According to DFT (PBEsol), LiAg2 in P-3m1 has a bulk elastic modulus of 74 GPa.
At the r2SCAN+D3(BJ) level, TlGaS2 in P3m1 shows a volume of 24.1 Å^3/atom.